Crystal, Case, Functional, Remark, Energy with the rutile phase taken as zero [meV per formula unit]
12-formula-unit anatase TiO2 cell containing 4 Al_Ti and 2 oxygen vacancies (V_O), "single SQS, relaxed to zero stress", DFT-PBEsol, the same calculation in r2SCAN+rVV10 missed its lab check; these methods wrongly put other TiO2 phases below rutile, -120.9
α-PbO2-type TiO2 with 2 In for Ti and 1 W for Ti in 8 formula units, "lowest arrangement found, stress-free", HSE06 on r2SCAN+rVV10 geometries, the same calculation in r2SCAN+rVV10 missed its lab check; these methods wrongly put other TiO2 phases below rutile; the α-PbO2-type cell's phonons weren't tested, -59.1
"substitutionally doped TiO2 (α-PbO2 prototype, 8 formula units) with Gd occupying 1 of the Ti sites and F occupying 1 of the O sites", "lowest in energy of the arrangements tried, cell shape and volume relaxed", DFT-PBEsol, the same calculation in r2SCAN+rVV10 missed its lab check; the α-PbO2-type cell is partly reconstructed; these methods wrongly put other TiO2 phases below rutile; the α-PbO2-type cell's phonons weren't tested, -35.6
anatase-phase TiO2 with 1 La substituted for Ti and 1 Li inserted interstitially in a cell of 8 formula units, "lowest in energy of the arrangements tried, cell shape and volume relaxed", DFT-PBEsol, the same calculation in r2SCAN+rVV10 missed its lab check; the rutile cell is partly reconstructed; these methods wrongly put other TiO2 phases below rutile, -51.8
anatase-phase TiO2 in which tellurium replaces 1 of the titanium atoms in 16 formula units, fully relaxed, HSE06 on r2SCAN+rVV10 geometries, the same calculation in r2SCAN+rVV10 missed its lab check; these methods wrongly put other TiO2 phases below rutile, -66.0
"TiO2:Ce (α-PbO2 structure, 4 Ce_Ti in the 8-f.u. cell)", "single SQS, relaxed to zero stress", HSE06 on r2SCAN+rVV10 geometries, the same calculation in r2SCAN+rVV10 missed its lab check; the rutile cell is partly reconstructed; the α-PbO2-type cell is probably only metastable; the α-PbO2-type cell is partly reconstructed; these methods wrongly put other TiO2 phases below rutile; the α-PbO2-type cell's phonons weren't tested, -129.3
anatase-phase TiO2 with 1 Y substituted for Ti and 1 H inserted interstitially in a cell of 8 formula units, "lowest in energy of the arrangements tried, cell shape and volume relaxed", DFT (LDA), the same calculation in r2SCAN+rVV10 missed its lab check; these methods wrongly put other TiO2 phases below rutile, -23.9
anatase TiO2 co-doped with 1 Sc on Ti and 1 Cl on O sites per 8 formula units, "lowest in energy of the arrangements tried, cell shape and volume relaxed", DFT (LDA), the same calculation in r2SCAN+rVV10 missed its lab check; these methods wrongly put other TiO2 phases below rutile, 42.4
anatase-phase TiO2 in which tellurium replaces 4 of the titanium atoms in 8 formula units, "single SQS, relaxed to zero stress", HSE06 on r2SCAN+rVV10 geometries, the same calculation in r2SCAN+rVV10 missed its lab check; functionals give different forms of the rutile cell; the anatase cell is partly reconstructed; functionals give different forms of the anatase cell; these methods wrongly put other TiO2 phases below rutile, -120.7
anatase TiO2 with 1 Zn for Ti and 2 Ta for Ti in 8 formula units, "lowest arrangement found, stress-free", r2SCAN+rVV10, this method missed its lab check; these methods wrongly put other TiO2 phases below rutile, 31.0
anatase cell of 16 TiO2 units with 1 Al and 1 P occupying Ti positions, "lowest in energy of the arrangements tried, cell shape and volume relaxed", HSE06 on r2SCAN+rVV10 geometries, the same calculation in r2SCAN+rVV10 missed its lab check; the rutile cell can't hold a distortion that may lower it; these methods wrongly put other TiO2 phases below rutile, -70.6
TiO2 in the brookite structure with substitution of 6 Zr for Ti per 8 f.u., "single SQS, relaxed to zero stress", DFT-PBEsol, the same calculation in r2SCAN+rVV10 missed its lab check; the brookite cell is probably only metastable; these methods wrongly put other TiO2 phases below rutile; the brookite cell's phonons weren't tested, -34.2
brookite TiO2 with 1 Al for Ti and 1 Cl for O in 16 formula units, "lowest arrangement found, stress-free", HSE06 on r2SCAN+rVV10 geometries, the same calculation in r2SCAN+rVV10 missed its lab check; the rutile cell can't hold a distortion that may lower it; these methods wrongly put other TiO2 phases below rutile; the brookite cell's phonons weren't tested, -28.6
anatase-phase TiO2 in which tin replaces 7 of the titanium atoms in 8 formula units, "single SQS, relaxed to zero stress", DFT (LDA), the same calculation in r2SCAN+rVV10 missed its lab check; these methods wrongly put other TiO2 phases below rutile, 221.9
"Al-substituted, oxygen-deficient TiO2 (α-PbO2 type, 2 Ti replaced and 1 O removed per 12 f.u.)", "lowest in energy of the arrangements tried, cell shape and volume relaxed", DFT-PBEsol, the same calculation in r2SCAN+rVV10 missed its lab check; these methods wrongly put other TiO2 phases below rutile; the α-PbO2-type cell's phonons weren't tested, -3.1
"TiO2:Be,Sb (α-PbO2 type, 1 Be_Ti + 2 Sb_Ti per 8 f.u.)", "lowest in energy of the arrangements tried, cell shape and volume relaxed", DFT-PBEsol, the same calculation in r2SCAN+rVV10 missed its lab check; the rutile cell is partly reconstructed; the α-PbO2-type cell is partly reconstructed; these methods wrongly put other TiO2 phases below rutile; the α-PbO2-type cell's phonons weren't tested, 6.7
zinc-doped TiO2 anatase (1 Zn in place of titanium and 1 vacant oxygen site in 12 formula units), "lowest in energy of the arrangements tried, cell shape and volume relaxed", r2SCAN+rVV10, this method missed its lab check; these methods wrongly put other TiO2 phases below rutile, 9.3
anatase TiO2 co-doped with 2 Y on Ti and 2 F on O sites per 8 formula units, "lowest in energy of the arrangements tried, cell shape and volume relaxed", DFT-PBEsol, the same calculation in r2SCAN+rVV10 missed its lab check; the rutile cell is partly reconstructed; the anatase cell is partly reconstructed; these methods wrongly put other TiO2 phases below rutile, -118.8
"TiO2:Si (α-PbO2 structure, 2 Si_Ti in the 8-f.u. cell)", "single SQS, relaxed to zero stress", DFT (LDA), the same calculation in r2SCAN+rVV10 missed its lab check; these methods wrongly put other TiO2 phases below rutile; the α-PbO2-type cell's phonons weren't tested, -42.8
brookite TiO2 with 5 Sn for Ti in 8 formula units, "one quasi-random cell, stress-free", HSE06 on r2SCAN+rVV10 geometries, the same calculation in r2SCAN+rVV10 missed its lab check; these methods wrongly put other TiO2 phases below rutile; the brookite cell's phonons weren't tested, 81.0
anatase TiO2 with 4 interstitial H and 1 Ti vacancy in 8 formula units, "lowest in energy of the arrangements tried, cell shape and volume relaxed", DFT (LDA), the same calculation in r2SCAN+rVV10 missed its lab check; these methods wrongly put other TiO2 phases below rutile, -8.0
"Ba-substituted TiO2 in the brookite phase (1 Ba replacing Ti, 1 O vacancy, 16-f.u. cell)", "lowest in energy of the arrangements tried, cell shape and volume relaxed", DFT (LDA), the same calculation in r2SCAN+rVV10 missed its lab check; the rutile cell is partly reconstructed; the rutile cell can't hold a distortion that may lower it; the brookite cell is partly reconstructed; these methods wrongly put other TiO2 phases below rutile; the brookite cell's phonons weren't tested, -54.5
α-PbO2-type TiO2 with 6 Ge for Ti in 8 formula units, "one quasi-random cell, stress-free", r2SCAN+rVV10, this method missed its lab check; these methods wrongly put other TiO2 phases below rutile; the α-PbO2-type cell's phonons weren't tested, 27.0
α-PbO2-type TiO2 with 2 Mg for Ti and 2 O vacancies in 8 formula units, "lowest in energy of the arrangements tried, cell shape and volume relaxed", DFT (LDA), the same calculation in r2SCAN+rVV10 missed its lab check; the rutile cell is probably only metastable; the α-PbO2-type cell is probably only metastable; the α-PbO2-type cell is partly reconstructed; these methods wrongly put other TiO2 phases below rutile; the α-PbO2-type cell's phonons weren't tested, -81.7